HgAsP in P3m1 / r2SCAN+rVV10 shifted to the HSE06 gap / ordinary refractive index at 589 nm: 3.73 / refractive index at 589 nm for light polarized along c: 3.70